crystal & case & theory & binding energy of the lowest zero-momentum exciton [eV] & photon energy of the first optically allowed exciton resonance [eV] \\
\hline
SiS2 & sheet & HSE06+BSE & 0.879 & 2.395 \\